Measurements on Fe (Im-3m) find an ordered moment of 2.18 μB (for Fe, net of 3d and 4s parts, neutron diffraction) and a magnetic anisotropy constant of 0.0481 MJ/m³ (bcc, 298 K, K1). According to LDA, α-Fe has a N(E) within ~0.2 eV of EF of 0.987 states/eV per atom, an avg. Fermi velocity vF of 4.256 10⁵ m/s, a spin polarisation of the electronic states near the Fermi level of 36.30 %, a largest on-site spin moment of 2.008 μ_B, a magnetocrystalline anisotropy per atom (positive favours an easy axis over an easy plane) of 0.000 meV/atom and a MAE density (easy axis if positive) of 0.000 MJ/m³.
According to r2SCAN, NiPt4Al5 (P3m1) has a density of 11.01 g cm⁻³, a mean nearest-neighbour (NN) spacing of 2.527 Å, a cell length a of 2.870 Å, a unit cell dimension c of 20.59 Å and an avg. NN distance at the Pt site (12 neighbors) of 2.800 Å.
According to PBEsol+DMFT, cubic CoNiSn (F-43m, no. 216) (remark: not the ground state) has a long-time d-shell moment in the paramagnet (maximum over sites) of 1.063 μ_B, a maximum instantaneous local moment of a d shell of 1.661 μ_B and a quasiparticle mass enhancement factor m*/mb of 2.472.
According to r²SCAN+rVV10, VCo4Ga3 (I4/mmm) has a N(E) within ~0.4 eV of EF of 0.427 states/eV per atom, a spin polarisation of the electronic states near the Fermi level of 25.71 % and a largest on-site spin moment of 0.811 μ_B.